DFT results

* Cu2B3PS4 (I-4m2): GGA-PBE density 3.82 g/cm³, energy above competing phases 85 meV/atom, cohesive energy 4.43 eV/atom
* NbCoGe (P63mc), NSP calculation: r²SCAN bulk modulus 181 GPa